Computed values

V_O with added N near the a-Al₂O₃/a-InGaZn₄O₇ interface, a-Al₂O₃ side of interface 1, d = 5.2 Å by r²SCAN (remark: one site in one model; the same calculation in HSE06 missed its lab check) -> transition level above valence band of amorphous InGaZn4O7 (+1/-1) 1.16 eV